Simulation summary

Compound & System & Theory & Remark & Shortest bond length N-H [Å] & Longest bond length N-H [Å] & Bond length N-Al [Å] & Hydrogen-bond length from H to its acceptor (donated to N) [Å] & Hydrogen-bond length from H to its acceptor (donated to Br) [Å] \\
\hline
AlN(10$\bar{1}$0) with one NH$_2$ adsorbed at each top-layer Al site and one H at each top-layer N site & surface N atom (bonded to 3 H and Al; donating an H bond to Br, donating an H bond to N; 0.1 Å above the adsorbate-free surface's top heavy atom) beside reacted HBr (split into Br (with no bond to the surface) and H (on N)), coverage 1.08 per nm² & r2SCAN+rVV10 & other products may be lower & 1.02 & 1.05 & 1.93 & 1.88 & 2.21 \\